WGe2 in I4/mmm, neutral B interstitial, 27-atom cell / PBEsol / maximum host-atom displacement Δr_max: 0.250 Å